amorphous InGaZnO4, Zn atom (bonded to 3 O; 3.16 Å from the defect) at an O vacancy holding one H (charge -1; as H on metal; the missing O was bonded to 3 In and 1 Zn; nearest metals Zn at 1.5 Å, Zn at 1.7 Å, Zn at 1.8 Å, Zn at 2.4 Å and Zn at 3.2 Å) by r²SCAN (remark: not checked against measurements; a learned potential made the glass; metals trap two of the electrons, and in HSE06 such forms are almost never as stable as charge +1; includes a lasting rearrangement of the glass; without the cell's charged background, about 0.2 eV higher per unit of positive charge; with the core hole its sign may differ) -> Zn 1s binding energy shift without final-state effects, relative to the Zn average in the defect-free film 0.98 eV, ΔE$_B$(Zn 1s, initial state) with respect to the same site in the defect-free cell 0.08 eV